Ca4SiP (P4/mmm, #123) / DFT (r2SCAN) / R at λ = 450 nm 30 % / R at λ = 550 nm 29 % / R at λ = 633 nm 27 % / R at λ = 650 nm 27 %
VCoAl (Cmcm) / DFT (r2SCAN) / R at λ = 450 nm 50 % / R at λ = 550 nm 53 % / R at λ = 633 nm 57 % / R at λ = 650 nm 58 %